Sn2AsTe(11-20) surface (space group R-3m), film thickness 4.2 Å by MACE-MPA-0 (machine-learned potential) → surface energy per unit area 0.2 J m-2
B19 WIr(001) surface, film thickness 14.4 Å by LDA (VWN) (remark: doubtful: it includes the strain energy of another functional's geometry) → surface energy per unit area 3.0 J m-2
strontium vanadium zinc fluoride (SrVZnF6) (space group P312), (11-20) slab, film thickness 10.8 Å by PBEsol → surface energy per unit area 0.6 J m-2
strontium palladium antimonide (SrPdSb) (space group P-6m2), (11-20) slab, film thickness 9.1 Å by HSE06 (remark: doubtful: it includes the strain energy of another functional's geometry) → surface energy per unit area 0.9 J m-2
calcium platinum germanide (Ca2Pt2Ge) (space group Fdd2), (100) slab, film thickness 4.9 Å by r2SCAN → surface energy per unit area 1.2 J m-2
Hf3BSe3(010) surface (space group P2_1/m), film thickness 5.3 Å by HSE06 (remark: doubtful: it includes the strain energy of another functional's geometry) → surface energy per unit area 1.7 J m-2
Sr-Au-Zn-Sn compound SrAuZn2Sn (space group I4mm), (100) slab, film thickness 8.9 Å by HSE06 (remark: doubtful: it includes the strain energy of another functional's geometry) → surface energy per unit area 0.8 J m-2
Sc4AgIn2Ga (space group R-3m), (10-10) surface, 4.2 Å film by HSE06 (remark: doubtful: it includes the strain energy of another functional's geometry) → surface energy per unit area 1.3 J m-2